Calculated properties

| crystal | system | method | remark | quadrupole coupling C_Q of ⁷¹Ga [MHz] |
|---|---|---|---|---|
| a-GaZnO (Ga:Zn = 2:1) | Ga atom (bonded to 4 O at 1.80 to 1.93 Å) (the lower in coupling of 2 such), defect-free quenched configuration #2 | LAK on r2SCAN geometries | such values missed their lab check; a learned potential made the glass; the sign means little, as η is near 1 | -23.6 |